HSE06 run on SrMo0.5Cr0.5O4 (I41/a), random solid solution finished: Ec(k ≈ (0.35, 0.54, 0)) − E_VBM = 4.35 eV